Formula  Symmetry  Case  Method  Remark  Result  measured
a free-standing (110) film of 8 cation layers cut from tetragonal (P42/nmc) Hf0.5Zr0.5O2  -  indexed on a 3.6 × 3.6 × 5.2 Å cell, Hf and Zr in alternate planes, bare  r2SCAN+rVV10  not checked against measurements; it may have no barrier to the lower form; only metastable  spacing between cation layers 1 and 2 (counted from the surface, mean of both faces) 2.657 Å; spacing between cation layers 2 and 3 (counted from the surface, mean of both faces) 2.579 Å; spacing between cation layers 3 and 4 (counted from the surface, mean of both faces) 2.569 Å; spacing between cation layers 4 and 5 (counted from the surface, mean of both faces) 2.547 Å  -
vacant O site near the boundary between non-crystalline SiO2 and non-crystalline InGaZnO4  -  layer: amorphous InGaZnO4, distance from interface 1: 5.4 Å, bonded atoms: 2 Ga + 1 In + 1 Zn, Fermi level: VBM of a-InGaZnO4, reference: O2 molecules  HISS  one site in one model; not checked against measurements  formation energy (charge 0) 4.64 eV  -
Σ3 ATGB with boundary planes (771) and (113) and tilt axis [1-10] in cubic rock-salt TiN  -  -  r2SCAN  not checked against measurements  work of separation to the crystal's plain, relaxed faces 4.02 J/m²; work of cleaving the perfect crystal on the boundary's planes 5.64 J/m²  -
the gas-phase dissociative electron attachment e⁻ + c-C3F6O → C2F3O⁻ (SMILES F[C]1OC1(F)F) + CF3  -  parent molecule: hexafluoropropylene oxide  B2GP-PLYP-D3(BJ)//ωB97X-D3(BJ)  not checked against measurements  thermochemical threshold energy at 0 K 1.73 eV  -
m-HfO2  -  boron interstitial, total spin moment of 0 μB in the -1 charge state and 1 μB in the -2 charge state  HISS  one charge is never the lowest (negative U); such barriers missed their lab check, and real ones can be far lower  classical capture barrier from the configuration-coordinate curves (electron capture at charge -1) 0.11 eV  -
F_O in amorphous In-Ga oxide (In:Ga = 3:1)  -  O site originally coordinated by Ga (1.82 Å) and two In (2.23 and 2.24 Å)  HISS  a learned potential made the glass; not checked against measurements; one site in one model  reaction energy of filling the O vacancy (negative if favourable) (from ½F2, charge 0 when empty and +1 when filled, Fermi level at the conduction band minimum) -4.48 eV; reaction energy of filling the O vacancy (negative if favourable) (from ½F2, charge +2 when empty and +1 when filled, Fermi level at the conduction band minimum) -5.41 eV  -
Al3Ta  I4/mmm  (213) surface, outer planes as cut: Al/Al/Ta/Al at depths of 0.0/0.4/0.7/1.1 Å, axes: 3.8 × 3.8 × 8.6 Å  optB88-vdW//rev-vdW-DF2  not checked against measurements  work function 4.35 eV  Al3Ta (phase not stated): work function = 3 eV (1500 K, approximate)
bare GaAs(110)  -  C atom (bonded to 3 H and C) of intact adsorbed EtSH, coverage 0.74 per nm²  PBEsol ΔSCF on r2SCAN+rVV10 geometries  its lab check passed, but had no case like this  core-level C 1s binding energy (from the vacuum level of the adsorbate-free surface, calibrated to one measured line) 290.30 eV  -
NiSi(010) (clean surface, Pnma indexing, b = shortest axis)  -  O atom (bonded to Mo, and to Si of the surface) of intact adsorbed MoOCl4, areal coverage of 0.89 per square nanometer  PBEsol ΔSCF on r2SCAN+rVV10 geometries  its lab check passed, but had no case like this; the thin slab distorts; the surface is metastable, as it has a lower form; at best metastable, as a reacted form is lower  core-level O 1s binding energy (from the Fermi level, calibrated to one measured line) 530.74 eV  -
partially Cl-substituted Si(110):H (one H per top Si atom, 4.8 H nm⁻² exchanged for Cl)  -  removal of one surface atom as SiCl4(g), 1.25 nm² supercell  rev-vdW-DF2//r2SCAN+rVV10  not checked against measurements; an upper bound  removal energy (at the easiest site found, with any ligands taken from the surface) 5.43 eV  -
a 3-atom Ir cluster on 4H-SiC(0001), with one H on each top Si atom  -  lowest form found, including any reaction with the surface  r2SCAN+rVV10  it reacts with the surface, and a lower structure may well be missing  shortest Ir-Ir distance within the cluster 2.83 Å; shortest distance to a surface H atom 1.58 Å; net Bader charge on the cluster -2.21 e; net Hirshfeld spin moment on the cluster 0.5 μB; adhesion energy against the free cluster frozen in this shape (positive if bound) 11.44 eV  -
amorphous SiO2 with 4.1 OH/nm²  -  bis(acetylacetonato)dicarbonylruthenium adsorbed on a full inhibitor layer of bis(dimethylamino)dimethylsilane (bound by SiMe2(NMe2)2 + H* → SiC4H12N* + C2H7N; 2.1 per nm²), surface cell area 1.45 nm²  transition-state theory on rev-vdW-DF2//r2SCAN+rVV10  not checked against measurements; one patch of a glass that a learned potential made; the slab has a lower form; with estimated vibrations  Arrhenius activation energy of molecular desorption (250 °C) 0.63 eV; log10 of the rate constant of molecular desorption in s⁻¹ (150 °C) 11.2; log10 of the rate constant of molecular desorption in s⁻¹ (250 °C) 12.7  -
initially bare amorphous InGaZnO4 surface after substitution of 2 F for each of 6.0 O atoms per nm²  -  removal of one surface atom as InF3(g), 1.16 nm² supercell  HSE06//r2SCAN+rVV10  not checked against measurements; an upper bound; one patch of a glass that a learned potential made  removal energy (at the easiest site found, with any ligands taken from the surface) 4.76 eV  -
non-crystalline In–Ga–Zn oxide with [In]:[Ga]:[Zn] = 2:1:3  -  O atom (bonded to 2 In and 2 Ga at 1.99 to 2.33 Å), defect-free, melt-quenched sample 1  r2SCAN with semicore states  such values missed their lab check; a learned potential made the glass  quadrupole coupling C_Q of ¹⁷O 1.36 MHz  -
(101) symmetric tilt grain boundary about the [010] axis in θ-CuAl2, with Mo replacing Al  -  segregant areal density 4.34 nm^-2  LAK + Landauer transport  the same calculation in r2SCAN missed its lab check on pure metals' clean boundaries; a lower structure of the clean boundary exists; the solute changed the boundary's structure; may not be converged  specific resistance added to the clean boundary's 1.2 fΩ m²; specific resistance 1.87 fΩ m²; mean electron reflection probability 64.2 %; Landauer conductance per area 0.3427 ×10¹⁵ S/m²  -
Mg-substituted wurtzite Al0.67Sc0.33N, 12.5% on cation sites, with 4.17% of N sites vacant to compensate  -  σ = 0, single SQS configuration, Al26Sc16Mg6N46  r2SCAN  not checked against measurements  lattice constant a 3.334 Å; lattice constant c 4.918 Å  -
MoH adsorbed on the Si-terminated (10-11) surface of hexagonal MoSi2  -  -  rev-vdW-DF2  -  shortest bond from adsorbate Mo to surface Si 2.35 Å; shortest bond from adsorbate Mo to surface Mo 2.58 Å; Mo-H bond length within the adsorbate 1.75 Å  -
TiO2:Al,Ta (rutile, 1 Al_Ti + 1 Ta_Ti in 8 f.u.)  -  lowest-energy config. found, (101) film strained to match SnO2, s.g. P1, ideal rutile axes, monodomain, 0 K, const. strain  PBEsol  the same calculation in r2SCAN+rVV10 missed its lab check; for one orientation of the dopants; the cell is polar, so this may be a frozen ferroelectric's response; undoped rutile TiO2 comes out much too soft  permittivity between fields of ±1 MV/cm (normal to the film) 96.1; polarization induced by 1 MV/cm (normal to the film, in the stiffer sense) 6.84 μC/cm²; energy density stored at 1 MV/cm (normal to the film, in the stiffer sense) 3.34 J/cm³  -
the reaction Ti(N(CH3)2)3(Cp)* + H* → Ti(N(CH3)2)3* + CpH* on Si-terminated C54-TiSi2(111)  -  -  r2SCAN+rVV10//rev-vdW-DF2  the same calculation in rev-vdW-DF2 missed its lab check; the saddle is only one stage's, and another may be higher; DFT didn't follow the whole path  activation barrier from the separately adsorbed reactants 2.14 eV  -
the reaction Ru(cymene)* + O* → Ru* + cyclo[C(CH(CH3)2)CHCHC(CH3)(O)CHCH]* on Ru(10-11)  -  cymene: p-cymene  rev-vdW-DF2  the saddle is only one stage's, and another may be higher; DFT didn't follow the whole path  Ru-C distance in the transition state (breaking bond) 4.29 Å; C-O distance in the transition state (forming bond) 1.43 Å; magnitude of the transition state's imaginary frequency (rigid slab) 50 cm-1; net Bader charge on the adsorbate in the transition state -0.92 e; zero-point correction to the forward barrier -0.06 eV  -
amorphous indium-zinc oxide (2:1 In:Zn)  -  O atom (bonded to 3 In; 2.72 Å from the defect) at an O vacancy holding one H (charge +1; as H on metal; the missing O was bonded to 3 In and 1 Zn; nearest metals Zn at 1.8 Å, In at 2.1 Å, In at 2.3 Å, In at 2.6 Å and In at 3.4 Å)  LAK on r2SCAN geometries  such values missed their lab check; a learned potential made the glass  quadrupole coupling C_Q of ¹⁷O -3.83 MHz  -
hydroxyl-covered α-Al2O3(0001) surface bearing 15.3 bridging OH groups nm⁻²  -  reaction O-H* + O-AlMeCl* → (O)2AlCl* + CH4 (later ligand exchange; following O-H* + AlMe2Cl → O-AlMeCl* + CH4; the grafted Al is bonded to one O and two OH of the surface), 1.37 nm² supercell  r2SCAN+rVV10  this method missed its lab check on barriers  activation barrier 0.55 eV; reverse barrier (from the adsorbed products) 2.04 eV  -
HfSiO4  I41/amd  hydrogen interstitial complexed with the hydrogen interstitial, charge -1, spin 1/2, about C2 symmetry, nucleus: O with 1 Si at 1.64 Å and 2 Hf at 2.12 to 2.31 Å, 1.98 Å from the atom with the most spin, mean of 2 alike  r2SCAN on HSE06 geometries  this charge is never the stable one  net spin on the atom (in its Voronoi cell) 0.049 electrons  -
amorphous In-Ga-Zn oxide (In:Ga:Zn = 3:1:2)  -  In atom (bonded to 6 O; 2.71 Å from the defect) at interstitial H (charge -1; as a hydroxyl; nearest metals Zn at 2.2 Å, In at 2.5 Å, In at 2.7 Å, Ga at 3.3 Å and Ga at 3.3 Å)  LAK on r2SCAN geometries  such values missed their lab check, which had only other elements; a learned potential made the glass; the structure isn't a minimum in HSE06; it may ionize in a larger cell; metals trap two of the electrons, and in HSE06 such forms are almost never as stable as charge +1; includes a lasting rearrangement of the glass  quadrupole coupling C_Q of ¹¹⁵In -210 MHz  -